Task: estimate the r2SCAN+rVV10 result for Sn(100) on HfC(001) (rock salt structure).
Answer: ideal work of separation (W_sep) 1.34 J/m2, Wad (capped at 2γ_metal) 1.19 J/m2, Young's contact angle 0 ° and separation between the metal and substrate slabs 2.52 Å

Task: estimate the r2SCAN+rVV10 result for La2Pd2O5(100) (P42/m) deposited on CuBS2(101) (I-42d).
Answer: separation work 1.03 J/m2, shortest interatomic distance across the interface 1.35 Å and interface dipole barrier -1.43 eV

Q: What does r2SCAN+rVV10 give for Pnma YScO3(110) on P63mc GaN(10-10)?
A: The separation work is 2.00 J/m2, the shortest interatomic distance across the interface is 1.89 Å and the interface dipole barrier is -0.312 eV.

Task: estimate the r2SCAN+rVV10 result for Mo(110) (Im-3m) deposited on SrSnO3(001) (Pnma) (remark: this method failed a lab check: work of separation).
Answer: separation work 3.27 J/m2

Q: What does r2SCAN+rVV10 give for Cmce Ga(001) on P-3m1 SnSe2(0001) (remark: this method failed a lab check: work of separation)?
A: The separation work is 0.648 J/m2.

Task: estimate the r2SCAN+rVV10 result for GaSb(110) (F-43m) deposited on SnTe(110) (Fm-3m).
Answer: separation work 0.797 J/m2, shortest interatomic distance across the interface 2.73 Å and interface dipole barrier 0.136 eV

Task: estimate the r2SCAN+rVV10 result for TaS2(0001) (P63/mmc) deposited on TmTl(100) (Pm-3m), fit 3.
Answer: separation work 3.40 J/m2, shortest interatomic distance across the interface 2.50 Å and contact potential difference 2.62 eV

Task: estimate the r2SCAN+rVV10 result for P6/mmm LaCu2(10-11) on P63mc ZnO(10-10) (remark: this method failed a lab check: work of separation).
Answer: separation work 2.45 J/m2

Q: What does r2SCAN+rVV10 give for Fm-3m MgO(100) on Fm-3m BaS(100), fit 2?
A: The separation work is 0.470 J/m2, the shortest interatomic distance across the interface is 2.68 Å and the interface dipole barrier is 0.117 eV.

Q: What does r2SCAN+rVV10 give for CoO(100) (Fm-3m) deposited on CuCrO2(1-102) (R-3m)?
A: The separation work is 2.07 J/m2, the shortest interatomic distance across the interface is 1.97 Å and the interface dipole barrier is -0.589 eV.

Q: What does r2SCAN+rVV10 give for Y2C(0001) (R-3m) deposited on TiSe2(0001) (P-3m1)?
A: The separation work is 3.16 J/m2, the shortest interatomic distance across the interface is 2.95 Å and the contact potential difference is -1.42 eV.

Task: estimate the r2SCAN+rVV10 result for WSi2(110) (I4/mmm) deposited on SiGe(110) (F-43m), fit 2 (remark: this method failed a lab check: work of separation).
Answer: separation work 2.45 J/m2